Computed values

We ran optB88-vdW on W3SiGe5 in C2 and found that its ΔE_mix vs. P6222 WSi2 and P6222 WGe2 is 17.82 meV/atom.